First-principles data

compound	method	remark	result
glassy B₁₄Co₁₆Fe₁₇Ni₅₃	r²SCAN	a learned potential made the glass; some cells are partly ordered	constant-volume specific heat (harmonic approximation, 500 K) 0.461 J/g·K; constant-volume specific heat (harmonic approximation, 600 K) 0.468 J/g·K
amorphous Hf76Ta17Zr7 oxide	r²SCAN+rVV10	a learned potential made the glass	constant-volume specific heat (harmonic approximation, 500 K) 0.331 J/g·K; constant-volume specific heat (harmonic approximation, 600 K) 0.343 J/g·K
Ta₀.₄₈W₀.₂₆Ge₀.₁₇Ti₀.₀₉O₂.₅ glass	r²SCAN+rVV10	a learned potential made the glass; the cells have voids	constant-volume specific heat (harmonic approximation, 500 K) 0.396 J/g·K; constant-volume specific heat (harmonic approximation, 600 K) 0.412 J/g·K
Zn₀.₅Ge₀.₃In₀.₂O₁.₄ glass	r²SCAN+rVV10	a learned potential made the glass	constant-volume specific heat (harmonic approximation, 100 K) 0.214 J/g·K; constant-volume specific heat (harmonic approximation, 150 K) 0.303 J/g·K; constant-volume specific heat (harmonic approximation, 200 K) 0.371 J/g·K; constant-volume specific heat (harmonic approximation, 250 K) 0.421 J/g·K; constant-volume specific heat (harmonic approximation, 300 K) 0.459 J/g·K; constant-volume specific heat (harmonic approximation, 400 K) 0.508 J/g·K
amorphous Si22Zr18Zn6Te54 oxide	r²SCAN+rVV10	a learned potential made the glass	constant-volume specific heat (harmonic approximation, 500 K) 0.507 J/g·K; constant-volume specific heat (harmonic approximation, 600 K) 0.526 J/g·K
Si₀.₅₉Sr₀.₃₃Ca₀.₀₈OxNy glass (N/(N+O) = 0.49)	r²SCAN+rVV10	a learned potential made the glass	constant-volume specific heat (harmonic approximation, 500 K) 0.694 J/g·K; constant-volume specific heat (harmonic approximation, 600 K) 0.730 J/g·K
amorphous La46Hf38Si16 oxynitride with 6% N	r²SCAN+rVV10	a learned potential made the glass	constant-volume specific heat (harmonic approximation, 500 K) 0.371 J/g·K; constant-volume specific heat (harmonic approximation, 600 K) 0.383 J/g·K
Bi₀.₇Nb₀.₁₄Ta₀.₀₉Ti₀.₀₇O₁.₇₆₅ glass	r²SCAN+rVV10	a learned potential made the glass	constant-volume specific heat (harmonic approximation, 500 K) 0.305 J/g·K; constant-volume specific heat (harmonic approximation, 600 K) 0.313 J/g·K